Computed values

DFT (PBEsol) run on Ag in bcc Mo (at the Σ7 (321)[-111] STGB), 1.08 solute atoms per nm² (remark: the same calculation in r2SCAN missed its lab check) finished: segregation energy from its most stable site in bulk Mo (negative if bound) (most stable site) = -0.76 eV